LAK on r2SCAN geometries predicts that crystalline Si$_3$Ge (P-4m2) with 1.9×10²⁰ cm⁻³ of Al impurities at 1.56% Ge-site occupancy (neutral dopants arranged periodically in an ordered alloy, fixed undoped r2SCAN cell, without spin-orbit interaction) (remark: the same calculation in HSE06 missed its lab check) has an optical effective mass of the undoped host at the same hole concentration in the rigid-band approximation of 0.328 m_0 and an unscreened plasma frequency ħω_p (rigid-band model of the undoped host, same hole density) of 0.890 eV. r2SCAN predicts that F-43m SiGe with [Bi_Si] = 1.5×10²¹ cm⁻³ (6.25% of Si sites) (neutral dopants arranged periodically in an ordered alloy, fixed undoped r2SCAN cell, without spin-orbit interaction) (remark: the same calculation in HSE06 missed its lab check) has an optical mass for the same number of electrons added to the frozen bands of the undoped host of 0.393 m_0 and an unscreened free-carrier plasma energy from rigid filling of the undoped host's conduction bands to the same electron concentration of 2.27 eV. TASK on r2SCAN geometries gives Si3Ge (P-4m2) with B on 1.56% of the Ge sites (1.9×10²⁰ cm⁻³) (ordered alloy, periodic array of neutral dopants, at the undoped r2SCAN lattice, no spin-orbit coupling) (remark: the same calculation in HSE06 missed its lab check) an optical effective mass of the undoped host at the same hole concentration in the rigid-band approximation of 0.286 m_0 and an unscreened plasma frequency ħω_p (rigid-band model of the undoped host, same hole density) of 0.952 eV. LAK on r2SCAN geometries predicts that Si3Ge (P-4m2) with In on 4.17% of the Si sites (1.5×10²¹ cm⁻³) (ordered alloy, periodic array of neutral dopants, site beside 2 Si and 2 Ge, at the undoped r2SCAN lattice, site symmetry mm2, no spin-orbit coupling) (remark: the same calculation in HSE06 missed its lab check; another form is close in energy, and other methods may prefer it) has an optical effective mass of the undoped host at the same hole concentration in the rigid-band approximation of 0.389 m_0 and an unscreened plasma frequency ħω_p (rigid-band model of the undoped host, same hole density) of 2.31 eV. r2SCAN on r2SCAN+rVV10 geometries gives 2H-WS2 (P63/mmc) with Nb on 12.5% of the W sites (2.3×10²¹ cm⁻³) (bulk layered crystal, periodic array of neutral dopants, at the undoped r2SCAN+rVV10 lattice, no spin-orbit coupling) (remark: the same calculation in HSE06 missed its lab check) an optical effective mass of the undoped host at the same hole concentration in the rigid-band approximation of 0.852 m_0 and an unscreened plasma frequency ħω_p (rigid-band model of the undoped host, same hole density) of 1.93 eV. TASK on r2SCAN geometries gives 3C-SiC (F-43m) at a substitutional N doping level of 7.6×10²⁰/cm³ (1.56% of C sites) (without spin-orbit coupling, periodic arrangement of neutral dopant atoms, undoped bulk r2SCAN cell dimensions) (remark: the same calculation in HSE06 missed its lab check) an optical mass for the same number of electrons added to the frozen bands of the undoped host of 0.322 m_0 and an unscreened free-carrier plasma energy from rigid filling of the undoped host's conduction bands to the same electron concentration of 1.80 eV. TASK on r2SCAN+rVV10 geometries predicts that 2H-WS$_2$ (P63/mmc) containing 2.3×10²¹ cm⁻³ substitutional As_S defects (6.25% of S sites) (bulk layered structure, periodically repeated neutral impurities, r2SCAN+rVV10 lattice of the pure host, spin-orbit coupling not included) (remark: the same calculation in HSE06 missed its lab check) has an optical effective mass of the undoped host at the same hole concentration in the rigid-band approximation of 0.829 m_0 and an unscreened plasma frequency ħω_p (rigid-band model of the undoped host, same hole density) of 1.96 eV. TASK on r2SCAN+rVV10 geometries predicts that 2H-WSe2 (P63/mmc) with Nb on 4.17% of the W sites (6.7×10²⁰ cm⁻³) (bulk layered crystal, periodic array of neutral dopants, at the undoped r2SCAN+rVV10 lattice, no spin-orbit coupling) (remark: the same calculation in HSE06 missed its lab check; the sampled k-points may miss some valleys) has an optical mass of the pristine host at the same hole density with compensating jellium of 0.817 m_0 and an unscreened free-carrier plasma energy of the dopant-free host under p-type jellium doping to the same carrier concentration of 1.06 eV.